Sn substituting for Sb in SrCaSb (space group I4/mmm) (1 in 10) was studied in WC, where its M_tot per cell equals 1 μB and its highest spin magnetic moment among all atomic sites equals 0.068 μB.
A neutral lanthanum monovacancy (12-fold site) in La3Si2N3O4 (space group No. 119) (60-atom cell) was studied in GGA-PBEsol (remark: doubtful), where its M_tot per cell equals 0.245 μB and its highest spin magnetic moment among all atomic sites equals 0.017 μB.
Within GGA-PBEsol, a zirconium atom occupying a niobium lattice site (4-fold site) in KNb3O8 (space group No. 11) (1 in 12) (remark: doubtful: it relaxed to a cell whose proportions differ from the given one's by over 8%) is found to have a M_tot per cell of 1 μB and a highest spin magnetic moment among all atomic sites of 0.143 μB.
Pd substituting for Ag in chalcopyrite AgGaS2 (space group I-42d) (12.5% Pd) was studied in r2SCAN meta-GGA, where its M_tot per cell equals 1 μB and its highest spin magnetic moment among all atomic sites equals 0.580 μB.
Within r2SCAN meta-GGA, a neutral magnesium monovacancy (next to 10 Mg and 2 Mn) in Mg14MnGa (space group No. 187) (48-atom cell) (remark: doubtful) is found to have a M_tot per cell of 12.59 μB.
Within r2SCAN meta-GGA, a copper atom occupying a magnesium lattice site in Ca2MgO3 (space group No. 164) (1 in 4) is found to have a M_tot per cell of 1 μB and a highest spin magnetic moment among all atomic sites of 0.615 μB.
Within MGGAC, a neutral oxygen monovacancy (site 2 of 3) in FeSO4 (space group No. 31) (24-atom cell) (remark: not the ground state) is found to have a M_tot per cell of 16 μB and a highest spin magnetic moment among all atomic sites of 3.739 μB.
Within r²SCAN+rVV10, a neutral strontium monovacancy in Sr2SnO4 (space group No. 55) (28-atom cell) is found to have a M_tot per cell of 2 μB and a highest spin magnetic moment among all atomic sites of 0.535 μB.
A neutral indium monovacancy in BiInF6 (space group No. 148) (32-atom cell) was studied in rVV10, where its M_tot per cell equals 3 μB and its highest spin magnetic moment among all atomic sites equals 0.253 μB.
Within r²SCAN+D3(BJ), a silver atom occupying a strontium lattice site in ordered Sr0.75Ca0.25Se (space group No. 221) (1 in 12) is found to have a M_tot per cell of 1 μB and a highest spin magnetic moment among all atomic sites of 0.175 μB.
Within GGA-PBEsol, a germanium atom occupying a bismuth lattice site (site 1 of 2) in Sr2Bi2O5 (space group No. 62) (1 in 8) is found to have a M_tot per cell of 1 μB and a highest spin magnetic moment among all atomic sites of 0.123 μB.
A gallium atom occupying a tin lattice site (site 2 of 2) in Sn2BiTaO6 (space group No. 146) (1 in 8) was studied in rVV10, where its M_tot per cell equals 1 μB and its highest spin magnetic moment among all atomic sites equals 0.167 μB.